First-principles data

We ran MS2 on halite (sodium chloride) and found that its TO phonon frequency at Γ is 165 1/cm. When it is measured, the zone-centre TO phonon is 166.5 cm⁻¹ (NaCl type, infrared absorption).
We ran RPBE on zinc-blende ZnSe and found that its TO phonon frequency at Γ is 184 1/cm. In the lab, it shows a zone-centre TO phonon of 210 cm⁻¹ (zincblende, 300 K).